First-principles data

| Crystal | Space group | Case | Functional | Remark | Isotropic hf interaction constant a of ⁶⁹Ga [MHz] | ⁶⁹Ga anisotropic hyperfine parameter b (A∥ = a + 2b) [MHz] |
|---|---|---|---|---|---|---|
| beta-Ga2O3 | C2/m | Ca on Ga's site next to a vacancy of O, charge +3, spin 1, on the Ga site with 4 O at a mean 1.84 Å and the O site with 3 Ga at a mean 1.91 Å, about C1 symmetry, nucleus: Ga with 6 O at 1.92 to 2.07 Å, 2.07 Å from the atom with the most spin, mean of 2 alike | PBEsol on HSE06 geometries | the isotropic part lacks core polarization | -24.7 | -0.28 |
| wurtzite GaN | P63mc | Pt on Ga's site, charge +1, spin 1, about Cs symmetry, nucleus: Ga with 4 N at 1.93 to 1.99 Å, 3.16 Å from the atom with the most spin, mean of 2 alike | r2SCAN on HSE06 geometries | the ground state is unsure; the isotropic part lacks core polarization; in a test radical the isotropic part was over 25% off the all-electron value | -11.2 | 0.55 |